Calculated properties

Q: What does HSE06 hybrid DFT give for the H interstitial at the interface of coherently strained Si0.5Ge0.5 on Si(001) (1.4 Å into the Si from interface 1, bonded to 2 Si at charge +1, bonded to 1 Si at charge -1) (remark: one site in one model; a metastable level; this method missed its lab check)?
A: The vertical level above valence band of Si0.5Ge0.5 (charge 0 to +1) is 0.41 eV, the relaxation energy after the vertical transition (charge 0 to +1) is 0.05 eV and the mass-weighted displacement ΔQ between the charge states (+1/0) is 0.9 amu^½ Å.

Q: What does HSE06 hybrid DFT give for a near-interfacial H_i defect in a heterostructure of HfO2/SiO2 on Si0.5Ge0.5(001) epitaxially strained to Si (6.7 Å into the Si0.5Ge0.5 from interface 1, the upper (001) face of Si0.5Ge0.5 against SiO2, bonded to 1 Ge + 1 Si at charge +1, bonded to 1 Si at charge -1) (remark: one site in one model; a metastable level; includes a wider rearrangement of the stack; its depth differs with its charge; this method missed its lab check; includes rebonding)?
A: The vertical level above valence band of Si0.5Ge0.5 (charge +1 to 0) is 0.70 eV, the relaxation energy after the vertical transition (charge +1 to 0) is 0.13 eV, the vertical level above valence band of Si0.5Ge0.5 (charge 0 to +1) is 0.38 eV, the relaxation energy after the vertical transition (charge 0 to +1) is 0.18 eV and the mass-weighted displacement ΔQ between the charge states (+1/0) is 24.0 amu^½ Å.